Simulation summary

At the B3LYP-D3(BJ) saddle energies with OrbMol vibrations in Eyring rates level, HF with added CF₃CO₂H (15000 Pa, 280 °C) (remark: the pressure is the additive's, beside 1,000 Pa of HF) shows a proportion of the nitride etch rate attributable to the co-reactant of 0.95, a log10 of the nitride etch rate in nm/min of -1.34 and a log10 of the nitride selectivity of 3.75.
At the B3LYP-D3(BJ) saddle energies with OrbMol vibrations in Eyring rates level, HF + O=C(O)C(Cl)(Cl)Cl (210 °C, 500 Pa) (remark: the pressure is the additive's, beside 1,000 Pa of HF) shows a proportion of the nitride etch rate attributable to the co-reactant of 0.74 and a log10 of the nitride selectivity of 4.08.
According to B3LYP-D3(BJ) saddle energies with OrbMol vibrations in Eyring rates, HF with O=C(O)C(F)F, 270 °C, 15000 Pa (remark: the pressure is the additive's, beside 1,000 Pa of HF) has a proportion of the nitride etch rate attributable to the co-reactant of 0.93, a log10 of the nitride etch rate in nm/min of -1.55 and a log10 of the nitride selectivity of 3.73.